{"compound": "Nb3TiHf2O9N3", "space_group": "P2_1", "system": "(311) surface", "method": "r2SCAN", "surface energy [J m⁻²]": 1.34}
{"compound": "Zn2YPr2Ca", "space_group": "P2_1/m", "method": "r2SCAN", "elastic shear modulus [GPa]": 18, "modulus of elasticity in tension [GPa]": 46}
{"compound": "Be2Ni4Y3B6", "space_group": "Pmmm", "method": "r2SCAN", "mass density [g/cc]": 5.91, "cohesion energy [eV per atom]": 5.55, "N(EF) [per eV per atom]": 0.289}
{"compound": "Co4CsAs4", "space_group": "Cmmm", "system": "double counting: fixed, bands: r2scan, kelvin: 600, wavelength: 5000", "method": "r2SCAN+DMFT at 600 K with no U on the anions and a fixed double counting", "paramagnetic gap from the DMFT optics calculation [eV]": 0.0, "reflectivity at 5000 nm (DMFT) [%]": 68, "DMFT-calculated linear absorption coefficient for 5000 nm light [per μm]": 21.0, "optical spectral weight ratio SW_DMFT/SW_band (0.5 eV cutoff) [%]": 98, "DMFT solar absorptance of a flat surface [%]": 58, "visible light transmittance of a 10 nm metal film (DMFT) [%]": 42}
{"compound": "beta-Li3N", "space_group": "P63/mmc", "method": "r2SCAN", "heat of formation [eV per atom]": -0.43, "experimental value": "Li3N (P6/mmm): formation enthalpy -0.425 eV/atom"}
{"compound": "Ba2HfNbO6", "space_group": "Fm-3m", "method": "r2SCAN+rVV10", "bulk elastic modulus [GPa]": 183}
{"compound": "PdBeSe2", "space_group": "P-4m2", "system": "(101) surface", "method": "r2SCAN", "surface energy [J m⁻²]": 0.66}
{"compound": "Al2GaInSb4", "space_group": "I-4", "system": "temperature: 900, bands: hse06, carriers: electrons, doping: 19", "method": "r2SCAN's bands fitted to HSE06's (with spin-orbit coupling)", "HSE06+SOC band gap of the bands used [eV]": 1.10}
{"compound": "ZrHfC", "space_group": "C2/m", "method": "r2SCAN", "magnetic moment per atom [μB per atom]": 0.00}
{"compound": "ZnAl2GeN4", "space_group": "Pmn21", "system": "temperature: 300, grain: 20, mass of: Al, mass: 69.7", "method": "Boltzmann equation in r2SCAN, with Al's mass set to 69.7", "κl,avg (T = 300 K, grain size 20 nm, BTE/r2SCAN, mass of one species altered) [W m-1 K-1]": 10.17}
{"compound": "Pd2SrGe", "space_group": "R-3m", "method": "r2SCAN", "elastic shear modulus [GPa]": 26, "modulus of elasticity in tension [GPa]": 69}
{"compound": "IrSc2O6", "space_group": "P4_2/mnm", "method": "r2SCAN, quasi-harmonic to first order", "r2SCAN-calculated average linear thermal expansivity at T = 300 K [ppm/K]": 4.3, "average linear thermal expansion coefficient from 300 to 1000 K calculated with r2SCAN [ppm/K]": 5.7, "mode-averaged Grüneisen parameter at 300 K calculated with the r²SCAN functional": 0.91, "αV BT (300 K, r²SCAN) [MPa/K]": 2.44}